Calculated properties

With DFT-r2SCAN, we obtain for a vacancy of N next to interstitial H in BN (space group F-43m) (charge +2) (remark: such values missed their lab check; the H fills the vacancy) an initial-state N 1s binding-energy shift from the perfect crystal (mean over 3 atoms 2.4 Å from the defect's centre) of 1.37 eV, an initial-state N 1s binding-energy shift from the perfect crystal (mean over 5 atoms 2.5 Å from the defect's centre) of 1.60 eV and an initial-state N 1s binding-energy shift from the perfect crystal (mean over 3 atoms 2.6 Å from the defect's centre) of 1.66 eV.
With DFT-r2SCAN, we obtain for an Y–Sc defect pair (Y_Al–Sc_Al) in 2H-aluminum nitride (defect charge of 0) (remark: such values missed their lab check) an initial-state N 1s binding-energy shift from the perfect crystal (one atom 1.4 Å from the defect's centre) of -0.46 eV, an initial-state N 1s binding-energy shift from the perfect crystal (one atom 2.0 Å from the defect's centre) of 0.09 eV, an initial-state N 1s binding-energy shift from the perfect crystal (mean over 2 atoms 2.7 Å from the defect's centre) of -0.49 eV, an initial-state N 1s binding-energy shift from the perfect crystal (mean over 2 atoms 3.1 Å from the defect's centre) of -0.33 eV, an initial-state N 1s binding-energy shift from the perfect crystal (one atom 3.6 Å from the defect's centre) of -0.28 eV and an initial-state N 1s binding-energy shift from the perfect crystal (one atom 4.2 Å from the defect's centre) of 0.48 eV.